Calculated properties

tetragonal (P42/nmc) ZrO2 with Tb on 18.8% of the cation sites and compensating vacancies on 4.69% of the O sites, stress-free, one quasi-random Zr26Tb6O61 cell / r²SCAN+rVV10 (remark: this method missed its lab check; the tetragonal cell is distorted, and is tetragonal only on average; nearer to cubic than to tetragonal) / mean static permittivity (at fixed strain): 34.0 / lowest principal static permittivity (at fixed strain): 31.0 / middle principal static permittivity (at fixed strain): 35.2 / highest principal static permittivity (at fixed strain): 35.8
amorphous InGaZnO4 with a surface OH density of 6.9 nm⁻², surface O atom (bonded to 2 Zn, and to B of the adsorbate; 0.1 Å below the adsorbate-free surface's top heavy atom) beside the adsorbed product of the step O-H* + O-BCl2* → (O)2BCl* + HCl (earlier: BCl3 binds at O-H and loses Cl as HCl), coverage 0.86 per nm² / r²SCAN on r²SCAN+rVV10 geometries (remark: one small patch, and a learned potential made the glass; the surface is metastable, as it has a lower form; the product may have lower forms) / Bader charge of O (ground state): -1.46 e / Bader charge of O (with the core hole, counting its charge): -0.87 e
AlAs (F-43m), in uniaxial strain normal to (100), lateral lattice held / r2SCAN meta-GGA / strain energy (at 36% tensile strain): 805.7 meV/atom / strain energy (at 39% tensile strain): 911.6 meV/atom / strain energy (at 42% tensile strain): 1016.6 meV/atom / strain energy (at 45% tensile strain): 1119.6 meV/atom
amorphous In-Ga-Zn-O (In:Ga:Zn = 1:3:2), Zn atom (bonded to 4 O; 3.16 Å from the defect) at an O vacancy (charge 0; the missing O was bonded to 1 In and 2 Ga; nearest metals Ga at 1.6 Å, Ga at 1.8 Å, In at 2.5 Å, Ga at 3.0 Å and Zn at 3.2 Å) / r2SCAN meta-GGA (remark: not checked against measurements; a learned potential made the glass; with the core hole its sign may differ) / initial-state Zn 1s binding-energy shift (relative to its element's mean in the defect-free film): 0.03 eV / initial-state Zn 1s binding-energy shift (relative to the same atom without the defect): 0.13 eV
N vacancy near the interface of SiO2 on Si3N4 (model 2), 0.4 Å into the amorphous SiO2 from interface 2, at a site bonded to 3 Si / r2SCAN meta-GGA (remark: one site in one model; shallow levels aren't counted; includes a wider rearrangement of the stack; the defect moves or rebonds away from this site) / stable charge with the Fermi level at the VBM of amorphous Si3N4: 1 e / stable charge with the Fermi level at the CBM of amorphous Si3N4: -1 e
amorphous In-Ga mixed oxide with a molar In-to-Ga ratio of 1:1, Ga atom (bonded to 5 O; 3.67 Å from the defect) at an O vacancy holding two H (charge +2; as one H on metal and a hydroxyl; the missing O was bonded to 2 In and 1 Ga; nearest metals Ga at 1.8 Å, In at 2.3 Å, In at 2.9 Å, In at 3.7 Å and Ga at 3.7 Å) / r2SCAN meta-GGA (remark: not checked against measurements; a learned potential made the glass; without the cell's charged background, about 0.2 eV higher per unit of positive charge; with the core hole its sign may differ) / initial-state Ga 1s binding-energy shift (relative to its element's mean in the defect-free film): 0.25 eV / initial-state Ga 1s binding-energy shift (relative to the same atom without the defect): 0.37 eV
β-Si3N4(10-10) (bare, then 2 N exchanged for 3 O, 3.0/nm²), recoil ejection of Si from the surface, kick along the outward normal to the Si atom, which has 2 Si-N and 2 Si-O bonds to the surface and lies 0.88 Å below the highest atom, 1.32 nm² cell at 0 K, one trajectory after a recoil of 21.42 eV / r²SCAN molecular dynamics / kinetic energy of the Si along the normal (at 41.48 fs): 4.06 eV / kinetic energy of the Si along the normal (at 52.23 fs): 2.65 eV / kinetic energy of the Si along the normal (at 64.78 fs): 1.82 eV / kinetic energy of the Si along the normal (at 81.27 fs): 1.26 eV / kinetic energy of the Si along the normal (at 99.15 fs): 1.03 eV
InAlP2 (P-4m2), interstitial O / r²SCAN with HSE06 band edges (remark: a lower state may be missing; a further charge may be stable) / highest stable charge: 0.00 e / lowest stable charge: -2 e
amorphous In-Zn mixed oxide with a molar In-to-Zn ratio of 1:2, O atom (neighbours Zn at 1.93 Å (which has 4 O), Zn at 1.93 Å (4 O), Zn at 1.94 Å (4 O), In at 2.22 Å (6 O)), defect-free, quenched sample 3, 1 eV broadening, energy scale calibrated to ZnO's measured peak / r²SCAN with half a core hole (remark: such values missed their lab check; a learned potential made the glass) / onset of the O K-edge absorption (where the cross-section reaches 0.25 Mb): 531.91 eV / centroid of the O K-edge absorption (over 528 to 548 eV): 539.12 eV / peak energy of the O K-edge absorption (1st of 3 peaks): 535.6 eV / peak energy of the O K-edge absorption (2nd of 3 peaks): 539.2 eV / peak energy of the O K-edge absorption (3rd of 3 peaks): 543.5 eV
Mo diffusion along the coincidence interface of Ru(0001) with O-terminated α-quartz SiO2(0001), matched at 13:4 surface cells, rotated by 13.9°, SiO2 strained by -0.9% and -0.9% / RPBE (remark: the same calculation in r2SCAN missed its lab check; an idealized interface; metastable, as the host can rebuild around the defect) / segregation energy from its most stable site in bulk Ru (negative if bound): -1.01 eV
the reaction CH3C(CH3)CH3* → CH3C(CH2)CH3* + H* on Si-terminated tetragonal WSi2(112) precovered with 14.5 Si per nm², 1.24 nm² cell / harmonic transition-state theory on rev-vdW-DF2 (remark: this method missed its lab check on clean surfaces' barriers; the surface itself rearranges; the layer rearranges into a lower form than its reference; an adsorbed state may be short-lived; the search may have missed a lower arrangement of the layer) / log10 of the forward rate constant in s⁻¹ (200 °C): -4.0 / log10 of the forward rate constant in s⁻¹ (300 °C): -1.0 / log10 of the forward rate constant in s⁻¹ (400 °C): 1.1
amorphous In-Ga mixed oxide with a molar In-to-Ga ratio of 2:1, Ga atom (neighbours O at 1.83, 1.90 and 1.92 Å; H at 1.59 Å; nearest metal In at 3.18 Å; 1.59 Å from the defect) at an O vacancy holding two H (charge +2; as one H on metal and a hydroxyl; the missing O was bonded to 1 In and 2 Ga; nearest metals Ga at 2.0 Å, Ga at 2.1 Å, In at 2.4 Å, In at 3.0 Å and Ga at 3.7 Å) / r2SCAN meta-GGA (remark: such values missed their lab check; a learned potential made the glass; the sign means little, as η is near 1) / quadrupole coupling C_Q of ⁷¹Ga: -20.5 MHz / field-gradient asymmetry η: 0.97
palladium silicide (#189), Sn diffusion via vacancies, on Pd's site, paired with a vacancy of Pd, rich limits set by the pure elements or spontaneous vacancies, ignoring other compounds / PBEsol on r²SCAN geometries (remark: the same calculation in r2SCAN missed its lab check; an upper bound; diffusion in real samples may be far faster) / activation energy of diffusion with equilibrium vacancies (Pd-rich): 2.84 eV / activation energy of diffusion with equilibrium vacancies (Si-rich): 1.70 eV
amorphous In-Ga-Zn-O (In:Ga:Zn = 1:4:1), O atom (bonded to 2 Ga and 1 Zn; 3.23 Å from the defect) at an O vacancy (charge +2; the missing O was bonded to 2 Ga and 2 Zn; nearest metals Ga at 2.0 Å, Zn at 2.4 Å, Ga at 2.8 Å, Zn at 2.9 Å and Zn at 3.3 Å) / HSE06 on r²SCAN geometries (remark: such values missed their lab check; a learned potential made the glass) / quadrupole coupling C_Q of ¹⁷O: 4.26 MHz
reaction Mo((CH3)3CN)2(N(CH3)2)2* → Mo(CH3C(CH2)(CH3)N)((CH3)3CN)(N(CH3)2)2* + H* on Mo(321) precovered with 3.0 N(CH3)2 per nm², 1.67 nm² cell / harmonic transition-state theory on r²SCAN+rVV10//rev-vdW-DF2 (remark: the same calculation in rev-vdW-DF2 missed its lab check on clean surfaces' barriers; the program warned about an electronic state; an adsorbed state may be short-lived; may be too fast, as any rise to the separated fragments isn't counted) / log10 of the forward rate constant in s⁻¹ (200 °C): 8.4 / log10 of the forward rate constant in s⁻¹ (300 °C): 7.9 / log10 of the forward rate constant in s⁻¹ (400 °C): 7.6
zinc-blende InP (F-43m), N on P's site next to O on P's site, charge 0, spin 1/2, about Cs symmetry, nucleus: P with 4 In at 2.56 Å, 6.55 Å from the atom with the most spin, mean of 2 alike / PBEsol on HSE06 geometries / net spin on the atom (in its Voronoi cell): 0.013 electrons
α-germanium, In_{Ge}-Si_{Ge} complex, at the measured lattice, charge -1, atom: Si with 3 Ge at 2.39 Å and 1 In at 2.52 Å, part of the defect / r2SCAN meta-GGA / Bader charge of Si (ground state): 0.24 e
AlBrCl2 on Al-terminated D0₂₃-ZrAl3(110) / detailed balance with unit sticking on r²SCAN+rVV10//rev-vdW-DF2 (remark: the same calculation in rev-vdW-DF2 missed its lab check on binding energies) / log10 of the desorption rate constant in s⁻¹ (200 °C): -7.2 / log10 of the desorption rate constant in s⁻¹ (300 °C): -3.0 / log10 of the desorption rate constant in s⁻¹ (400 °C): -0.1
titanium disilicide (#70), suspended (001)-oriented film, 2.98 nm in thickness,, with a the shortest axis and c the longest, 14 atomic layers, with 5.1 N atoms/nm² adsorbed in an ordered layer on the top face / r2SCAN meta-GGA (remark: magnetic here, unlike the bulk, perhaps spuriously; functionals differ widely on its moments) / largest atomic magnetic moment: 0.43 μB / lowest atomic magnetic moment (negative if opposed to the largest): 0.00 μB / net sum of the atomic magnetic moments (per 43-atom cell): 0.58 μB
amorphous In-Ga-Zn-O (In:Ga:Zn = 2:3:1), O atom (neighbours Zn at 1.92 Å (which has 4 O), Ga at 1.92 Å (4 O), Ga at 1.97 Å (5 O), In at 2.28 Å (6 O)), defect-free, quenched sample 6, 1 eV broadening, energy scale calibrated to ZnO's measured peak / r²SCAN with a full core hole (remark: such values missed their lab check; a learned potential made the glass) / onset of the O K-edge absorption (where the cross-section reaches 0.25 Mb): 533.07 eV / centroid of the O K-edge absorption (over 528 to 548 eV): 538.77 eV / peak energy of the O K-edge absorption (1st of 2 peaks): 534.9 eV / peak energy of the O K-edge absorption (2nd of 2 peaks): 539.7 eV
4H-SiC (P63mc) with Be on 6.25% of the C sites (3.0×10²¹ cm⁻³), periodic array of neutral dopants, site beside 4 Si (quasi-cubic), at the undoped r2SCAN lattice, site symmetry 3m, no spin-orbit coupling / HSE06 on r²SCAN geometries (remark: not checked against measurements; another form is close in energy, and other methods may prefer it; the valence band edge is ill-defined) / theoretical mean energy of the second-lowest minority-spin impurity band in the gap (above the valence band edge): 1.08 eV / theoretical bottom of the second-lowest minority-spin impurity band in the gap (above the valence band edge): 0.81 eV / theoretical top of the second-lowest minority-spin impurity band in the gap (above the valence band edge): 2.72 eV / filling of the second-lowest minority-spin impurity band in the gap: 78 % / share on Be of the second-lowest minority-spin impurity band in the gap: 30 % / share on Be's neighbors of the second-lowest minority-spin impurity band in the gap: 33 %
clean (101)-oriented anatase-type TiO2 surface, surface O atom (bonded to 2 Ti, and to Al of the adsorbate; 0.1 Å above the adsorbate-free surface's top heavy atom) beside intact adsorbed AlMe3, coverage 0.86 per nm² / r²SCAN ΔSCF on r²SCAN+rVV10 geometries (remark: its lab check passed, but had no case like this) / core-level O 1s binding energy (from the vacuum level of the adsorbate-free surface, calibrated to one measured line): 535.88 eV / core-level O 1s binding-energy shift (relative to the substrate's own line): 0.30 eV / initial-state part of the O 1s shift (relative to the substrate's own line): -0.13 eV / final-state (screening) part of the O 1s shift (relative to the substrate's own line): 0.43 eV
reactant complex of the gas-phase addition MoO2Br2 + SiH3N(CH3)2 → MoO(N(CH3)2)(SiH3O)Br2, singlet / PBE0-D3(BJ)//ωB97X-D3(BJ) (remark: not checked against measurements) / enthalpy at 298 K relative to the separated reactants: -53.2 kJ/mol
gaseous SiH3(vinyl), name: vinylsilane / G0W0@ωB97X-D3(BJ)//ωB97X-D3(BJ) / binding energy of occupied level 1 (counted from the highest, with levels of like energy grouped): 10.5 eV / binding energy of occupied level 2 (counted from the highest, with levels of like energy grouped): 11.7 eV / binding energy of occupied level 3 (counted from the highest, with levels of like energy grouped): 12.7 eV / binding energy of occupied level 4 (counted from the highest, with levels of like energy grouped): 14.4 eV / binding energy of occupied level 5 (counted from the highest, with levels of like energy grouped): 15.9 eV / binding energy of occupied level 6 (counted from the highest, with levels of like energy grouped): 17.8 eV